Ga5Al3N6As2 (space group P3m1), neutral As vacancy (next to 4 Ga), 48-atom cell, from the pure elements
functional: DFT-HSE06
remark: doubtful: it includes the strain energy of another functional's geometry
formation energy: -2.24 eV

rhombohedral V3CrSnTe8 (space group R3m, no. 160), neutral Te monovacancy (v(Te)) (next to 1 Sn and 3 V), pure-element reservoirs, 26-atom supercell
functional: DFT-PBEsol
remark: doubtful: this method may have relaxed the cell to another structure than the given one
formation energy: 1.22 eV

trigonal Zr6RhSb2 (space group P31m, no. 157), neutral interstitial Rh (Rh(i)), pure-element reservoirs, 27-atom supercell
functional: optB88-vdW
remark: doubtful: it includes the strain energy of another functional's geometry
formation energy: 1.35 eV

V2Pt2SSe7 (space group Pm), neutral S-on-Se antisite (site 7 of 7), 24-atom cell, from the pure elements
functional: PET-OMat-S (machine-learned potential)
remark: doubtful: it includes the strain energy of another functional's geometry
formation energy: -0.04 eV

trigonal CdZn5SSe5 (space group P3m1, no. 156), neutral Zn monovacancy (VZn) (site 5 of 5), pure-element reservoirs, 36-atom supercell
functional: PET-OMat-S (machine-learned potential)
formation energy: 3.11 eV

tetragonal ordered In0.125Ga0.625Al0.25N (space group P-42m, no. 111), neutral Al monovacancy (VAl) (site 2 of 2), pure-element reservoirs, 32-atom supercell
functional: MACE-MPA-0 (machine-learned potential)
formation energy: 8.25 eV

tetragonal Pt2CuGa (space group I4/mmm, no. 139), neutral Cu monovacancy (VCu), pure-element reservoirs, 32-atom supercell
functional: DFT-HSE06
remark: doubtful: it includes the strain energy of another functional's geometry
formation energy: 0.81 eV

tetragonal Be12Pd (space group I4/mmm, no. 139), neutral Pd monovacancy (VPd), supercell size: 52 atoms, chemical potential limit: Be-rich
functional: r2SCAN+SOC
formation energy: 2.98 eV

triclinic Sr3NiAg (space group P-1, no. 2), neutral B in an interstitial position (B(i)), pure-element reservoirs, 30-atom supercell
functional: DFT-PBEsol
formation energy: -0.02 eV

triclinic Hg2Zn5S6Se (space group P1, no. 1), neutral Hg monovacancy (VHg) (next to 4 S), pure-element reservoirs, 28-atom supercell
functional: DFT-r2SCAN
formation energy: 2.73 eV

tetragonal Ir2RhNiAl4 (space group P4mm, no. 99), neutral Al monovacancy (VAl) (next to 6 Al, 4 Ir and 4 Ni), pure-element reservoirs, 32-atom supercell
functional: DFT-HSE06
remark: doubtful: it includes the strain energy of another functional's geometry
formation energy: 2.39 eV

monoclinic Rh3PtTe8 (space group C2/m, no. 12), neutral Rh monovacancy (VRh) (site 1 of 2), pure-element reservoirs, 36-atom supercell
functional: r2SCAN+SOC
remark: doubtful: it includes the strain energy of another functional's geometry
formation energy: 2.02 eV

tetragonal Ca2Ag (space group I4/mcm, no. 140), neutral O in an interstitial position (O(i)), supercell size: 24 atoms, chemical potential limit: Ag-rich
functional: DFT-PBEsol
formation energy: -5.27 eV

Co3Ga3Ge (space group R-3m), neutral Co-on-Ga antisite, 28-atom cell, from the pure elements
functional: r2SCAN+rVV10
formation energy: 0.54 eV

monoclinic ordered SnSSe0.75Te0.25 (space group Pm, no. 6), neutral S monovacancy (VS) (site 3 of 4), pure-element reservoirs, 24-atom supercell
functional: DFT-r2SCAN
remark: doubtful: it includes the strain energy of another functional's geometry
formation energy: 1.44 eV

monoclinic Ba2SrPt7B2 (space group C2/m, no. 12), neutral Ba monovacancy (VBa), pure-element reservoirs, 36-atom supercell
functional: DFT-PBEsol
formation energy: 2.33 eV

monoclinic ordered Ta0.25Nb0.75Al3 (space group P2/m, no. 10), neutral Al monovacancy (VAl) (site 2 of 6), pure-element reservoirs, 32-atom supercell
functional: DFT-PBEsol
formation energy: 2.82 eV

orthorhombic Ru3CoNi2Al6 (space group Amm2, no. 38), neutral Co antisite on the Al site (CoAl) (next to 6 Al, 4 Ni and 4 Ru), pure-element reservoirs, 24-atom supercell
functional: PET-OMat-S (machine-learned potential)
formation energy: 1.77 eV

hexagonal TiNbAlN (space group P-6m2, no. 187), neutral Ti monovacancy (VTi), pure-element reservoirs, 32-atom supercell
functional: DFT (LDA)
remark: doubtful: it includes the strain energy of another functional's geometry
formation energy: 3.46 eV

ScCu8Sn3 (space group P3m1), neutral Cu-on-Sn antisite (next to 12 Cu, 1 Sc and 3 Sn), 36-atom cell, from the pure elements
functional: DFT-PBEsol
formation energy: -0.15 eV

rhombohedral ordered Cd0.25Zn0.75Te (space group R3m, no. 160), neutral Cd antisite on the Te site (CdTe) (site 4 of 4), pure-element reservoirs, 32-atom supercell
functional: r2SCAN+D3(BJ)-ATM+SOC
remark: doubtful: it includes the strain energy of another functional's geometry
formation energy: 3.41 eV

monoclinic InGa2PAs2 (space group Cm, no. 8), neutral Ga monovacancy (VGa) (next to 2 As and 2 P), pure-element reservoirs, 36-atom supercell
functional: DFT-PBEsol
formation energy: 3.53 eV

triclinic Ag7Cu (space group P-1, no. 2), neutral Ag monovacancy (VAg) (site 4 of 4), supercell size: 24 atoms, chemical potential limit: Cu-rich
functional: DFT (LDA)
remark: doubtful: it includes the strain energy of another functional's geometry
formation energy: 1.37 eV

triclinic In4GaBAs6 (space group P1, no. 1), neutral In monovacancy (VIn) (site 2 of 4), pure-element reservoirs, 36-atom supercell
functional: PET-OMAD-S (machine-learned potential)
formation energy: 2.32 eV

orthorhombic RbTl3I4 (space group Cmmm, no. 65), neutral Rb monovacancy (VRb), pure-element reservoirs, 32-atom supercell
functional: DFT-r2SCAN
formation energy: 4.10 eV

triclinic Y6BiAs2S3 (space group P-1, no. 2), neutral S monovacancy (VS) (site 1 of 2), pure-element reservoirs, 36-atom supercell
functional: DFT-PBEsol
formation energy: 4.48 eV

rhombohedral Sr2TlSbO6 (space group R-3, no. 148), neutral H in an interstitial position (H(i)), pure-element reservoirs, 30-atom supercell
functional: MACE-MPA-0 (machine-learned potential)
formation energy: -0.80 eV

monoclinic MnFe8Pt2Pd (space group Pm, no. 6), neutral Fe antisite on the Pt site (FePt) (next to 11 Fe and 1 Mn), pure-element reservoirs, 24-atom supercell
functional: WC
remark: not the ground state; doubtful: it includes the strain energy of another functional's geometry
formation energy: 0.84 eV

trigonal Ba3MgTaNbO9 (space group P3m1, no. 156), neutral O monovacancy (VO) (next to 1 Mg and 1 Ta), pure-element reservoirs, 30-atom supercell
functional: MACE-MPA-0 (machine-learned potential)
formation energy: 5.96 eV

monoclinic HfTa7C8 (space group P2/m, no. 10), neutral Hf antisite on the Ta site (HfTa) (site 2 of 5), pure-element reservoirs, 32-atom supercell
functional: DFT-r2SCAN
formation energy: -0.97 eV

Ru2BiO6 (space group P-31m), neutral Bi interstitial, 27-atom cell, from the pure elements
functional: AM05
remark: doubtful: it includes the strain energy of another functional's geometry
formation energy: 2.25 eV

rhombohedral In4Al3PAs6 (space group R3m, no. 160), neutral As monovacancy (VAs) (site 4 of 6), pure-element reservoirs, 42-atom supercell
functional: OFR2
remark: doubtful: it includes the strain energy of another functional's geometry
formation energy: 2.40 eV